DFT results

Q: What does WC give for NbFe₆Ir [P4/mmm, no. 123] (remark: doubtful)?
A: The MAE (positive for easy axis) is -0.285 meV per atom and the MCA energy density (+ easy axis, − easy plane) is -3.726 MJ/m³.

Task: estimate the DFT (PBEsol) result for Co3Rh5 [P4/mmm] (on the lattice of Co3Pt5) (remark: doubtful).
Answer: MAE (positive for easy axis) -0.012 meV per atom and MCA energy density (+ easy axis, − easy plane) -0.139 MJ/m³

Q: What does DFT (PBEsol) give for Fe₄PtPdNi₂ [Cmmm, no. 65] (at 5 GPa) (remark: doubtful)?
A: The MAE (positive for easy axis) is -0.077 meV per atom and the MCA energy density (+ easy axis, − easy plane) is -1.038 MJ/m³.

Q: What does WC give for MnPtPd₂ [P4/mmm, no. 123] (remark: doubtful)?
A: The MAE (positive for easy axis) is -0.143 meV per atom and the MCA energy density (+ easy axis, − easy plane) is -1.606 MJ/m³.

Task: estimate the DFT (PBEsol) result for RbMnSb [P4/nmm, no. 129] (on the lattice of RbMnBi) (remark: doubtful).
Answer: MAE (positive for easy axis) 0.055 meV per atom

Task: estimate the DFT-LDA result for MnPtCu₂ [P4/mmm, no. 123] (at 7.5 GPa) (remark: doubtful).
Answer: MAE (positive for easy axis) -0.250 meV per atom and MCA energy density (+ easy axis, − easy plane) -3.329 MJ/m³

Q: What does DFT (PBEsol) give for Ir₃Co₄Ni [P4mm, no. 99] (remark: doubtful: differences from other cells or methods may come from unequal k-meshes, smearings or other settings)?
A: The MAE (positive for easy axis) is -0.242 meV per atom and the MCA energy density (+ easy axis, − easy plane) is -3.284 MJ/m³.

Task: estimate the DFT (PBEsol) result for TaMnCu₆ [P4/mmm, no. 123] (on the lattice of TaMnNi6) (remark: doubtful).
Answer: MAE (positive for easy axis) -0.487 meV per atom and MCA energy density (+ easy axis, − easy plane) -6.845 MJ/m³

Experiment gives Co0.25Pd0.75 (alloy, Fm-3m) a magnetic anisotropy constant of 0.07 MJ/m³ (perpendicular film anisotropy Ku = MsHk/2, 50 nm sputtered film on MgO seed, nominal composition, approximate).
Q: What does DFT-LDA give for CoPd₃ [R3̄m, no. 166] (at 15 GPa) (remark: doubtful: differences from other cells or methods may come from unequal k-meshes, smearings or other settings)?
A: The MAE (positive for easy axis) is 0.142 meV per atom and the MCA energy density (+ easy axis, − easy plane) is 1.814 MJ/m³.

Task: estimate the DFT (PBEsol) result for CrFe₂AuN [P4/mmm, no. 123] (remark: doubtful).
Answer: MAE (positive for easy axis) -0.155 meV per atom and MCA energy density (+ easy axis, − easy plane) -2.199 MJ/m³

Q: What does DFT (PBEsol) give for NiPt₅ [P4/mmm, no. 123] (remark: doubtful)?
A: The MAE (positive for easy axis) is -0.009 meV per atom and the MCA energy density (+ easy axis, − easy plane) is -0.107 MJ/m³.

Task: estimate the DFT (PBEsol) result for FePt₂Pd [Pmmm, no. 47] (on the lattice of FePt2Ni) (remark: doubtful).
Answer: MAE (positive for easy axis) -0.321 meV per atom and MCA energy density (+ easy axis, − easy plane) -3.920 MJ/m³

Task: estimate the DFT (PBEsol) result for MnFe₅In₄ [P4/mmm, no. 123] (remark: doubtful).
Answer: MAE (positive for easy axis) -0.084 meV per atom

Task: estimate the DFT (PBEsol) result for Co2FePd [P4/nmm] (remark: doubtful).
Answer: MAE (positive for easy axis) -0.061 meV per atom and MCA energy density (+ easy axis, − easy plane) -0.824 MJ/m³

Q: What does DFT-LDA give for MnAu₂In [Pmmm, no. 47] (remark: doubtful)?
A: The MAE (positive for easy axis) is -0.006 meV per atom.

Measurements on CoPt (L1_0) find a magnetic anisotropy constant of 4.9 MJ/m³ (298 K, uniaxial constant Ku).
Q: What does DFT (PBEsol) give for CoPt [P3̄m1, no. 164] (remark: doubtful)?
A: The MAE (positive for easy axis) is 0.075 meV per atom and the MCA energy density (+ easy axis, − easy plane) is 0.916 MJ/m³.

Q: What does DFT-LDA give for FeCoAl₂ [I4₁/amd, no. 141]?
A: The MAE (positive for easy axis) is -0.003 meV per atom, the MCA energy density (+ easy axis, − easy plane) is -0.042 MJ/m³, the orbital magnetic moment of the most magnetic element is 0.024 μ_B, the E_rel (reference: P4/mmm ordering, 33% unlike pairs) is -2.239 meV per atom, the Poisson's ratio νH in the Hill approximation is 0.245 and the longitudinal acoustic velocity (polycrystalline average) is 7.691 km/s.

Task: estimate the DFT (PBEsol) result for FePtPdCo [I4̄m2, no. 119] (remark: doubtful).
Answer: MAE (positive for easy axis) 0.644 meV per atom and MCA energy density (+ easy axis, − easy plane) 7.907 MJ/m³

Task: estimate the DFT (PBEsol) result for MnCoCd2 [P4/mmm] (remark: doubtful).
Answer: MAE (positive for easy axis) -0.022 meV per atom

Q: What does DFT (PBEsol) give for FePd6Mn [P4/mmm] (remark: doubtful)?
A: The MAE (positive for easy axis) is 0.012 meV per atom and the MCA energy density (+ easy axis, − easy plane) is 0.140 MJ/m³.

Q: What does DFT (PBEsol) give for FeCo₂PtN [P4/mmm, no. 123] (+2% biaxial strain in the (001) plane, other dimensions held) (remark: doubtful)?
A: The MAE (positive for easy axis) is -0.063 meV per atom and the MCA energy density (+ easy axis, − easy plane) is -0.912 MJ/m³.

Q: What does DFT-LDA give for CrIr₇ [Fm3̄m, no. 225] (+3% biaxial strain in the (111) plane, other dimensions held) (remark: doubtful)?
A: The MAE (positive for easy axis) is 0.019 meV per atom.

Q: What does rVV10 give for TaMnPt₆ [P4/mmm, no. 123] (remark: doubtful)?
A: The MAE (positive for easy axis) is 0.092 meV per atom and the MCA energy density (+ easy axis, − easy plane) is 0.920 MJ/m³.

Q: What does DFT (PBEsol) give for CoAu₅ [P4/mmm, no. 123] (+0.75% biaxial strain in the (001) plane) (remark: doubtful)?
A: The MAE (positive for easy axis) is 0.028 meV per atom and the MCA energy density (+ easy axis, − easy plane) is 0.283 MJ/m³.

Q: What does DFT (PBEsol) give for CrFeIr₂ [Pmmm, no. 47]?
A: The MAE (positive for easy axis) is -0.270 meV per atom, the MCA energy density (+ easy axis, − easy plane) is -3.404 MJ/m³, the orbital magnetic moment of the most magnetic element is 0.085 μ_B, the Poisson's ratio νH in the Hill approximation is 0.246, the longitudinal acoustic velocity (polycrystalline average) is 5.621 km/s and the polycrystalline shear wave velocity is 3.264 km/s.

Task: estimate the DFT (PBEsol) result for Fe₂CrCSn [P4/mmm, no. 123] (+2% biaxial strain in the (001) plane) (remark: doubtful).
Answer: MAE (positive for easy axis) 0.015 meV per atom and MCA energy density (+ easy axis, − easy plane) 0.204 MJ/m³

Q: What does DFT (PBEsol) give for Y₂Ir₂Co [Immm, no. 71] (remark: doubtful)?
A: The MAE (positive for easy axis) is 0.449 meV per atom and the MCA energy density (+ easy axis, − easy plane) is 3.845 MJ/m³.

Q: What does DFT (PBEsol) give for FeTlAl [I4mm, no. 107] (remark: doubtful)?
A: The MAE (positive for easy axis) is 0.096 meV per atom.

Q: What does DFT-LDA give for Fe₂Al₃ [P3̄m1, no. 164] (on the lattice of Fe2Ga3) (remark: doubtful)?
A: The MAE (positive for easy axis) is 0.120 meV per atom, the MCA energy density (+ easy axis, − easy plane) is 1.421 MJ/m³ and the orbital magnetic moment of the most magnetic element is 0.061 μ_B.

Q: What does rVV10 give for Fe₂Ni₉Pb [P4/mmm, no. 123] (remark: doubtful: the result may have an error that comes from the set-up or the analysis)?
A: The MAE (positive for easy axis) is -0.007 meV per atom and the MCA energy density (+ easy axis, − easy plane) is -0.090 MJ/m³.

Task: estimate the DFT-LDA result for CoCu3 [Cmmm] (on the lattice of CoPt3) (remark: doubtful).
Answer: MAE (positive for easy axis) 0.019 meV per atom and MCA energy density (+ easy axis, − easy plane) 0.221 MJ/m³

Task: estimate the DFT (PBEsol) result for FePt₂Ga [I4/mmm, no. 139] (+1% uniaxial strain along [001]) (remark: doubtful: differences from other cells or methods may come from unequal k-meshes, smearings or other settings).
Answer: MAE (positive for easy axis) -0.642 meV per atom and MCA energy density (+ easy axis, − easy plane) -7.361 MJ/m³